monoclinic ordered HfGe$_{0.5}$Si$_{0.5}$O$_4$ (C2/m); BEEF-vdW; orientationally averaged effective hole mass (harmonic average): 1.848 m_0
tetragonal Ba$_2$MgS$_2$Br$_2$ (I4/mmm), -2% biaxial strain parallel to (100); r2SCAN (remark: without LO-TO splitting); maximum zone-center phonon frequency (no LO-TO splitting): 412 cm⁻¹
orthorhombic RhInSn (Ima2); BEEF-vdW; cell volume per atom: 20.7 Å3/atom
rhombohedral CsNa$_2$P (R3m); MACE-MPA-0 (machine-learned potential); min. optical phonon freq. at Γ (imag. as negative): 54.47 cm⁻¹
CsK2ScP2O8 (P-3m1); PBEsol (remark: without LO-TO splitting); maximum zone-center phonon frequency (no LO-TO splitting): 1140 cm⁻¹
hexagonal aluminum nitride (P6$_3$/mmc); LAK (remark: doubtful: it includes the strain energy of another functional's geometry); E − E$_{WZ}$: 378.1 meV per atom
tetragonal ordered Mg$_{0.2}$Hg$_{0.4}$Zn$_{0.4}$Se (I$\bar{4}$m2); r2SCAN; formation energy: -0.71 eV atom⁻¹
rhombohedral ordered Sn$_{0.125}$Si$_{0.875}$ (R3m), -3% biaxial strain parallel to (0001); HSE06; computed E$_g$: 0.00 eV
tetragonal ordered Hf$_{0.5}$Zr$_{0.5}$O$_2$ (I$\bar{4}$m2), +0.75% biaxial strain parallel to (001); r2SCAN (remark: without LO-TO splitting); maximum zone-center phonon frequency (no LO-TO splitting): 626 cm⁻¹
hexagonal GeHgSeTe (P$\bar{6}$m2); r2SCAN; density of states within about 0.2 eV of the Fermi energy: 0.078 states/eV per atom
rhombohedral Mg$_3$AlGaO$_6$ (R3m); PBEsol (remark: doubtful); orientationally averaged effective hole mass (harmonic average): 4.307 m_0
hexagonal Ag$_2$CoSn (P6$_3$/mmc), with the lattice vectors of Mg$_2$CoSn; mTASK; density of states within about 0.2 eV of the Fermi energy: 0.422 states/eV per atom; spin polarization near the Fermi level: -33.64 %; maximum local spin moment: 1.783 μ_B
tetragonal Cu$_2$TlInSe$_4$ (I$\bar{4}$); PET-OMAD-S (machine-learned potential); bulk modulus K: 57 GPa
CsLiSnBr5Cl (P1); r2SCAN (remark: doubtful); orientationally averaged effective hole mass (harmonic average): 2.167 m_0
Sn3PtS6Se2 (P3m1), -1.2% uniaxial strain along [11-20]; r2SCAN+D3(BJ); computed E$_g$: 0.53 eV
monoclinic KAgZnS$_2$ (P2/c), with the lattice vectors of KAgCdS$_2$; HSE06; computed E$_g$: 2.93 eV
hexagonal HfZnIn (P6$_3$/mmc); WC (remark: doubtful: it includes the strain energy of another functional's geometry); formation energy: -0.20 eV atom⁻¹
LaCuO3 (R-3c); LDA; density of states within about 0.2 eV of the Fermi energy: 0.280 states/eV per atom
tetragonal Cu$_2$CaCl$_4$ (P$\bar{4}$2m); PBEsol0; computed E$_g$: 4.04 eV
monoclinic ScBiS$_2$ (C2/c); PBEsol; cell volume per atom: 23.9 Å3/atom
monoclinic Pb$_5$Si$_3$ (Pm); MACE-MPA-0 (machine-learned potential); polycrystalline shear modulus in the Voigt-Reuss-Hill approximation: 11.91 GPa; Young's modulus (Voigt–Reuss–Hill average): 32.76 GPa; Hill-averaged Poisson ratio: 0.375; longitudinal sound velocity v$_l$ (polycrystalline): 2.896 km/s; transverse sound velocity v$_t$ of the polycrystalline aggregate: 1.295 km/s; Debye temperature Θ$_D$ from the average sound velocity: 136.0 K
ZrTiSi2O8 (C222); rigid-ion Morse (force field); cell volume per atom: 10.9 Å3/atom
MgCdZn2S4 (Cm); PBEsol (remark: without LO-TO splitting); maximum zone-center phonon frequency (no LO-TO splitting): 351 cm⁻¹
orthorhombic MnFe$_2$Si$_3$ (Cmmm); MS1; density of states within about 0.2 eV of the Fermi energy: 0.409 states/eV per atom; spin polarization near the Fermi level: -37.59 %; maximum local spin moment: 2.046 μ_B
CSi3 (P3m1); r2SCAN; density of states within about 0.4 eV of the Fermi energy: 0.148 states/eV per atom
rhombohedral Ti$_3$Co$_2$PtGe$_3$ (R32); HSEsol; density of states within about 0.4 eV of the Fermi energy: 0.299 states/eV per atom; spin polarization near the Fermi level: -10.18 %; maximum local spin moment: 1.342 μ_B; mixing energy relative to TiPtGe and TiCoGe in the P$\bar{6}$m2 structure: -34.36 meV per atom
Zr2RuGe (P21/m); r2SCAN+rVV10; density of states within about 0.2 eV of the Fermi energy: 0.465 states/eV per atom
Ag2Bi2SeTe3 (C2/m); HISS; computed min. direct gap: 0.719 eV; orientationally averaged effective hole mass (harmonic average): 0.218 m_0
Hf2MoPt (Fm-3m); LDA; density of states within about 0.2 eV of the Fermi energy: 0.358 states/eV per atom; ⟨v$_F$⟩: 4.427 10⁵ m/s
tetragonal MoCu$_3$ (P4/mmm), with the lattice vectors of TaCu$_3$; PBEsol; room-temperature resistivity: 16.5 μΩ cm
Zr2ScFe3Pt6 (C2/m); LDA; density of states within about 0.4 eV of the Fermi energy: 0.756 states/eV per atom; spin polarization near the Fermi level: -78.89 %; maximum local spin moment: 2.284 μ_B
rhombohedral Y$_2$Pt$_3$Si (R$\bar{3}$m); r2SCAN+SOC; formation energy: -1.19 eV atom⁻¹